Computed values

| Compound | Symmetry | System | Functional | Calculated largest spacing between adjacent energy levels near the Fermi level [eV] | Calculated E_LUMO − E_HOMO [eV] | lab value |
|---|---|---|---|---|---|---|
| cubic yttrium oxide | - | Ti incorporated on the Y sublattice (site 2 of 2), site fraction 1/16 | DFT-PBE | 3.387 | 0.530 | undoped Y2O3 (Ia-3): band gap 5.6 eV (approximate) |
| Ge5SiN8 | F-43m | - | PBE+D3 | 1.938 | 1.938 | - |